{"compound": "clean monoclinic ZrO2(-111) surface", "system": "C atom (in C5HF6O2; bonded to H and 2 C) of reacted hexafluoroacetylacetone (enol) (split into C5HF6O2 (on Zr) and H (on O)), adsorbate coverage of 0.75 per nm²", "method": "r2SCAN+rVV10", "remark": "other products may be lower", "bond length C-H [Å]": 1.08, "shortest bond length C-C [Å]": 1.39, "longest bond length C-C [Å]": 1.40, "height above the adsorbate-free surface's top heavy atom [Å]": 2.5}
{"compound": "a-In–Ga–Zn–O with cation ratio In:Ga:Zn = 2:1:1", "system": "In atom (bonded to 5 O; 2.68 Å from the defect) at interstitial H (charge +1; as a hydroxyl; nearest metals Zn at 2.5 Å, In at 2.7 Å, In at 2.8 Å, In at 3.2 Å and In at 3.2 Å)", "method": "r²SCAN", "remark": "such values missed their lab check, which had only other elements; a learned potential made the glass", "quadrupole coupling C_Q of ¹¹⁵In [MHz]": -179, "field-gradient asymmetry η": 0.51}
{"compound": "zinc-blende gallium arsenide", "system": "hydrogen interstitial neighboring a hydrogen interstitial, charge-state-specific ground-state geometry", "method": "HSE06", "change in formation energy at a hydrostatic volume change of -1.5% (charge 0) [meV]": 40, "change in formation energy at a hydrostatic volume change of +1.5% (charge 0) [meV]": -38, "change in formation energy at -2% biaxial strain in the (001) plane in the most favourable orientation (charge 0) [meV]": 62, "change in formation energy at +2% biaxial strain in the (001) plane in the most favourable orientation (charge 0) [meV]": -66, "change in formation energy at -1% strain under uniaxial stress along [110] in the most favourable orientation (charge 0) [meV]": 13, "change in formation energy at +1% strain under uniaxial stress along [110] in the most favourable orientation (charge 0) [meV]": -18}
{"compound": "a-In–Ga–Zn–O with cation ratio In:Ga:Zn = 3:1:1", "system": "O atom (bonded to 4 In; 3.55 Å from the defect) at interstitial H (charge +1; as a hydroxyl; nearest metals In at 2.6 Å, In at 2.6 Å, In at 2.8 Å, In at 2.9 Å and In at 3.1 Å)", "method": "r²SCAN", "remark": "not checked against measurements; a learned potential made the glass; without the cell's charged background, about 0.2 eV higher per unit of positive charge; with the core hole its sign may differ", "initial-state O 1s binding-energy shift (relative to its element's mean in the defect-free film) [eV]": -0.49, "initial-state O 1s binding-energy shift (relative to the same atom without the defect) [eV]": 0.00}
{"compound": "the reaction C2H2* → CHC* + H* on Al-terminated θ-CuAl2(001) precovered with 13.7 O per nm²", "system": "1.46 nm² cell", "method": "RPBE//rev-vdW-DF2", "remark": "the layer has a lower arrangement that the search missed; the surface itself rearranges; counts from the reactant's rearranged layer; may include a further rebuilding of the surface", "energy of the transition state relative to the gas-phase reactant [eV]": 1.92, "energy of the transition state less that on the clean surface, both relative to the gas [eV]": 2.04}
{"compound": "β-Si3N4(0001) with 6.0 Cl and 6.0 NH per nm²", "system": "recoil ejection of Cl from the surface, outward normal impulse on an outermost chlorine atom bound to 1 surface silicon atom, 1.50 nm² simulation cell at 0 K", "method": "r2SCAN molecular dynamics", "remark": "not checked against measurements; the fragment may still share charge with the slab where its flight was stopped; from the kinematics of one elastic head-on hit from behind, so not a sputtering threshold", "minimum He ion energy to give the threshold recoil [eV]": 15.3, "minimum Ne ion energy to give the threshold recoil [eV]": 6.03, "minimum Ar ion energy to give the threshold recoil [eV]": 5.60, "minimum Kr ion energy to give the threshold recoil [eV]": 6.68, "minimum Xe ion energy to give the threshold recoil [eV]": 8.33, "minimum electron energy to give the threshold recoil [keV]": 83.3}
{"compound": "chlorinated m-HfO2(-111), Cl areal density 9.2 × 10¹⁴ cm⁻²", "system": "reaction Hf(NMe3)* + 4 Cl* → Hf vacancy + HfCl4(NMe3)(g) at a top Hf atom (originally bonded to 4 O and 3 Cl), 1.31 nm² surface cell", "method": "r2SCAN+rVV10", "remark": "not checked against measurements; includes the strain of a crowded layer; may include a rearrangement of the surface", "desorption energy of the etch product [eV]": 1.83}
{"compound": "gaseous RuF(NH2)⁺", "system": "quartet, cation of: amidofluororuthenium", "method": "PBE0-D3(BJ)//ωB97X-D3(BJ)", "remark": "the doublet is spin-contaminated, so the true gap may differ much", "electronic energy of the doublet relative to the quartet [eV]": 0.33}